formula; space group; theory; remark; result; measured
SiP; Fm-3m; PBEsol; -; "mass density 3.28 g/cm^3; density of states at the Fermi level 0.28 per eV per atom"; SiP (Cmc21): density = 2.4 g/cm³ (powder)
NbS2F2; No. 2; r2SCAN; -; average volume per atom 17.5 Å3/atom; -
HgIn; P-3m1; r²SCAN+rVV10; -; "mass density 10.48 g/cm^3; energy above the convex hull of competing phases 34 meV/atom; atomization energy per atom 1.69 eV atom⁻¹; density of states at the Fermi level 0.35 per eV per atom"; -
SrIrPH; P-6m2; r²SCAN+rVV10; the magnetic order is undecided; "largest atomic magnetic moment 0.21 μ_B; μ_0M_s 0.00 T; magnitude of the spin polarisation of the Fermi-level density of states 0.0 %; energy change from FM to the most stable non-FM ordering -3.7 meV per magnetic atom"; -
Cd3SnP2S2; No. 26; HSE06; -; computed Eg (direct) 1.20 eV; -
RbKSe3; No. 36; HSE06; -; computed E_gap 1.48 eV; -
Fe3GaTe2; No. 194; r²SCAN+rVV10; -; average volume per atom 19.8 Å3/atom; -
CoRuS4; No. 14; r2SCAN; -; net magnetization 0.17 μ_B/atom; -
LiCoAl5; P4/mmm; r2SCAN; -; net magnetization 0.00 μ_B/atom; -
B2 PdAl; Pm-3m; r2SCAN; -; average volume per atom 14.2 Å3/atom; -
ThMn2SiAs4; No. 121; HSE06; -; computed Eg (direct) 0.68 eV; -
BaSnTe2; R-3m; r²SCAN+rVV10, averaged at 300 K; -; average hole effective mass 0.56 m₀; -
PbBeSiO4; No. 9; at 0 K, r²SCAN; -; "max. clamped EO coefficient rij 8.87 pm/V; clamped n³r along the optimal direction 62.4 pm/V; maximum clamped EO figure of merit n³r/εr (εr in the field direction) 2.80 pm/V"; -
BaMg2Au4Si2; No. 123; PBEsol; -; enthalpy of formation -0.56 eV atom⁻¹; -
TiMoRe; No. 164; r2SCAN; -; "integrated solar absorptance A_sol of an optically flat surface 36 %; quasi-static Q_LSPR (−ε1/ε2) at 633 nm 0.00; reflectivity R(λ = 633 nm) 56 %; light transmittance τv of a layer of thickness 10 nm under daylight illumination 17 %; polarization contrast in reflectance at 633 nm 4 points; avg. imaginary dielectric constant from band-to-band transitions (800–2500 nm) 43.1"; -
Ge2AsS2; C2/m; r²SCAN+D4; -; enthalpy of formation -0.23 eV atom⁻¹; -